## O(2×1)/W(110) with threefold-hollow adsorption at θ_O = 0.5, surface W atom (bonded to O and 10 W, and to O of the adsorbate; 1.2 Å below the adsorbate-free surface's top heavy atom) beside the adsorbed product of the step MeOH → OMe* + H* (MeOH dissociates at a bond to H), surface coverage 0.88 nm⁻²
r2SCAN on r2SCAN+rVV10 geometries results
remark: the product may have lower forms
Bader effective charge of tungsten in the ground state: 0.65 e
Bader charge on W in the core-hole state, including the charge of the hole: 0.10 e

## amorphous Al₂O₃ sandwiched between W(110) electrodes with 6.2 additional O atoms/nm², W atom (bonded to 1 O at 2.24 Å and 10 W at 2.65 to 3.28 Å; bonded to the added W; in the electrode's outer plane) at W on Al's site (2.4 Å into the amorphous Al2O3 from the electrode's outer plane) in a stack
r2SCAN results
remark: one small model of the interface; the stack has a lower, rebuilt form; includes a wider rearrangement of the stack
Bader atomic charge QB(W) in the electronic ground state: 0.39 e

## HfB2 in P6/mmm, W migration by the interstitial mechanism
r2SCAN results
Bader charge on W at the saddle point: 0.36 e
μ(W) at the transition state: 0 Bohr magnetons
V_rel (saddle point): 31.3 Å3
minimum W-B distance at the transition state: 1.95 Å

## bare Pt(111), W atom (in C5O5W; bonded to 5 C, and to 2 Pt of the surface) of the adsorbed product of the step W(CO)6 → W(CO)5* + CO*, coverage 0.94 per nm²
r2SCAN on r2SCAN+rVV10 geometries results
remark: the program warned about the relaxation's electronic state; the product may have lower forms
Bader effective charge of tungsten in the ground state: 1.62 e
Bader charge on W in the core-hole state, including the charge of the hole: 1.23 e
adsorbate Bader electron gain in the core-hole state (overstates charge transfer): 1.04

## pristine aluminum (111) substrate, W atom (in F4W; bonded to 4 F, and to Al of the surface) of the adsorbed product of the step WF5* → WF4* + F* (earlier: WF6 dissociates at its bond to F), surface coverage 0.91 nm⁻²
r2SCAN on r2SCAN+rVV10 geometries results
remark: not fully relaxed in its magnetic state; may be in another magnetic state; the product may have lower forms
Bader effective charge of tungsten in the ground state: 0.29 e
Bader charge on W in the core-hole state, including the charge of the hole: 0.20 e
local spin moment ms(W) in the ground state: 0.06 Bohr magnetons
local spin moment of W in the presence of the core hole: 1.20 Bohr magnetons
adsorbate Bader electron gain in the core-hole state (overstates charge transfer): 1.03

## tetragonal Ru₂Al₃ in I4/mmm, W diffusing by the vacancy mechanism, replacing ruthenium, with a ruthenium-site vacancy as its partner
r2SCAN results
Bader charge of W in the lowest-energy configuration: -1.66 e
magnetic moment of W in the lowest-energy state: 0.24 Bohr magnetons
ground-state relaxation volume: 3.9 Å3
minimum W-Ru distance in the ground state: 2.46 Å
minimum W-Al distance in the ground state: 2.64 Å

## cubic IrAl in Pm3̄m, substitutional W on the Ir site
r2SCAN results
W Bader charge: -2.25 e
local magnetic moment on W: 0 Bohr magnetons
Ω_rel: 2.1 Å3
d_min(W-Al): 2.57 Å
d_min(W-Ir): 3.05 Å